Na2HfF6 in Immm | r²SCAN | electron effective mass: 4.25 m_e
C2H8FN4O4P in Cc | HSE06+D3 (remark: doubtful) | electron effective mass: 3.21 m_e
demicheleite-(Br) (BiSBr) | AM05 | electron effective mass: 0.38 m_e
MoSrBa2O6 in Fm-3m, no. 225 | MS-PBEl | electron effective mass: 0.86 m_e